Within DFT-r2SCAN, the Cu_{i}^× defect in In4AlPSb4 (space group Cm, No. 8) (30-atom cell) is found to have a maximum atomic displacement in the host lattice of 0.126 Å.
Within DFT-HSE06, a sheet of HfSnPtS6 (space group P312) (1 layer) is found to have a computed VBM–CBM gap of 2.47 eV.
LaYRhCu (space group F-43m, No. 216) was studied in DFT-PBEsol (remark: without LO-TO splitting), where its highest phonon wavenumber at q = 0 (without LO–TO splitting) equals 139 1/cm.
WTi3O8 (space group Immm, No. 71) was studied in DFT-r2SCAN, where its density of states N(E) averaged over approximately E_F ± 0.4 eV equals 0.389 states/eV per atom, its degree of spin polarisation around E_F equals 57.02 % and its maximum local spin moment equals 0.589 μ_B.
Within r2SCAN+rVV10, the Se_{O} defect in pyrite-type lead(IV) oxide (1 in 16) is found to have an energy of substitution of 3.24 eV.
Within MACE-MPA-0 (machine-learned potential), the Se_{P} defect in Y2Rh5P2 (space group P4/mmm, No. 123) (1 in 8) is found to have an energy of substitution of 1.28 eV.
Within WC, a RuFeRhGa(110) slab (space group F-43m, No. 216) (4.2 Å film) is found to have a density of states N(E) averaged over approximately E_F ± 0.2 eV of 1.165 states/eV per atom, a degree of spin polarisation around E_F of 18.34 % and a maximum local spin moment of 2.919 μ_B.
Within DFT-r2SCAN, MnPd10 (space group C2/m) is found to have a volume per atom of 14.9 Å3/atom.
Within DFT-r2SCAN, a M-yttrium tantalate(110) slab (14.2 Å film) is found to have an electron affinity of 1.03 eV.
Au8Al (space group I4/mmm, No. 139) was studied in r2SCAN+SOC, where its enthalpy of formation equals -0.10 eV/atom.
MgMo2Si2 (space group P4/mbm, No. 127) was studied in PET-OMAD-S (machine-learned potential), where its enthalpy of formation equals -0.39 eV/atom.
an AgPb2ClBr4(100) slab (space group C2/m, No. 12) (5.9 Å film) was studied in HSE12, where its IP equals 6.73 eV.